DFT results

[HSE06-D3(BJ) on r2SCAN+rVV10 geometries] monolayer H-MoTe2 on a polar monolayer of CuInP2S6, √3×√3 on 1×1 cells, rotated by 30°, the polar layer strained to fit, the polar layer's dipole towards H-MoTe2, which lies on its side with the Cu (remark: not checked against measurements): ΔV (vacuum above minus vacuum below) = 0.615 V